According to DFT (r2SCAN), scheelite LuNbO₄ has a V/N of 11.9 A^3/atom.
At the r2SCAN+rVV10 level, ClCrSe [P-3m1] shows a V/N of 21.2 A^3/atom.
At the DFT (r2SCAN) level, CuHfRbS₃ [Cmcm] shows a V/N of 22.4 A^3/atom.
At the DFT (r2SCAN) level, Ge₂Lu₂Mg [P4/mbm] shows a V/N of 20.9 A^3/atom.